{"compound": "Al₅P₃Se₃", "space_group": "Pmm2", "method": "HSE", "maximum phonon frequency at Γ (simulation cell) [cm⁻¹]": 463.9}